Simulation summary

The recoil ejection of H from the surface of initially clean Si(100)-p(2×2) (asymmetric dimers) with 0.8 HCl/nm² added (kick along the outward normal to the H atom, which has 1 H-Si bond to the surface and lies 0.49 Å below the highest atom, 1.18 nm² cell at 0 K) was studied in RPBE on r²SCAN geometries (remark: the same calculation in r2SCAN missed its lab check on differences between elements' cohesive energies), where its single-point removal energy of neutral H with no geometry optimization equals 3.32 eV.
Within PBEsol on r²SCAN geometries, the recoil ejection of HF from the surface of reconstructed amorphous SiO₂ with free OH after addition of HF at 5.5 per nm² (kick along the outward normal to the group HF as a whole, which has no covalent bonds to the surface and whose F lies 2.78 Å below the highest atom, 1.45 nm² cell at 0 K) (remark: not checked against measurements; a learned potential made the glass) is found to have an energy required to fully detach neutral HF without re-optimisation of either fragment of 0.69 eV.
Within PBEsol on r²SCAN geometries, the recoil ejection of H2O from the surface of GaN(0001), with OH on three in four of the top Ga atoms and H2O on the rest (kick along the outward normal to the group H2O as a whole, which has 1 O-Ga bond to the surface and whose O lies 0.52 Å below the highest atom, 1.05 nm² cell at 0 K) (remark: not checked against measurements) is found to have an energy required to fully detach neutral H₂O without re-optimisation of either fragment of 2.62 eV.
Within r²SCAN, the recoil ejection of Br from the surface of initially bare Mo(110), then modified (added Br: 3.6 per nm²) (kick along the outward normal to the Br atom, which has 3 Br-Mo bonds to the surface and is outermost, 0.84 nm² cell at 0 K) (remark: this method missed its lab check on differences between elements' cohesive energies) is found to have a single-point removal energy of neutral Br with no geometry optimization of 4.16 eV.
Within RPBE on r²SCAN geometries, the recoil ejection of SiCl from the surface of (100) face of Si₀.₅Ge₀.₅ with a dimer reconstruction of 2×1 periodicity and one chemisorbed chlorine per dimer atom (kick along the outward normal to the group SiCl as a whole, which has 2 Si-Si and 1 Si-Ge bonds to the surface and whose Si lies 2.10 Å below the highest atom, 1.22 nm² cell at 0 K) (remark: not checked against measurements) is found to have an energy required to fully detach neutral SiCl without re-optimisation of either fragment of 5.09 eV.
Within PBEsol on r²SCAN geometries, the recoil ejection of Br from the surface of bare p(2×2) buckled-dimer (100) surface of germanium modified by adding 6.3 bromine atoms per square nanometer (kick along the outward normal to the Br atom, which has 1 Br-Ge bond to the surface and is outermost, 1.28 nm² cell at 0 K) (remark: the same calculation in r2SCAN missed its lab check on differences between elements' cohesive energies) is found to have a single-point removal energy of neutral Br with no geometry optimization of 3.33 eV.
Within r²SCAN, the recoil ejection of F from the surface of AlN(0001), with NH2 on three in four of the top Al atoms and NH3 on the rest, then modified (NH2 replaced by F: 1.0 per nm²) (kick along the outward normal to the F atom, which has 1 F-Al bond to the surface and lies 0.80 Å below the highest atom, 1.00 nm² cell at 0 K) (remark: not checked against measurements) is found to have a single-point removal energy of neutral F with no geometry optimization of 7.39 eV.
Within r²SCAN+rVV10 on r²SCAN geometries, the recoil ejection of Si from the surface of bare 4H-SiC(11-20) (kick along the outward normal to the Si atom, which has 3 Si-C bonds to the surface and lies 0.23 Å below the highest atom, 1.07 nm² cell at 0 K) (remark: not checked against measurements) is found to have a single-point removal energy of neutral Si with no geometry optimization of 11.14 eV.